Calculated properties

1. KGdSn2O6 in P4/mmm: GGA-PBEsol largest local spin magnetic moment μ_spin 6.785 μB
2. MnNiGeO4 in Imma: PBE+U largest local spin magnetic moment μ_spin 4.600 μB
3. VTe2, 2D form, cell parameters taken from WTe2: revPBE largest local spin magnetic moment μ_spin 1.018 μB
4. K2MnF4 in I4/mmm, ε_biax = +0.5% in the (001) plane: GGA-PBEsol largest local spin magnetic moment μ_spin 4.068 μB, E(ε) − E(0) 0.200 meV atom⁻¹, mean in-plane normal stress in the tension-positive convention 0.387 GPa; vs experimental value: unstrained K2MnF4 (K2NiF4 type, I4/mmm): ordered moment = 4.54 μB (single crystal, for Mn, 4.2 K, neutron scattering)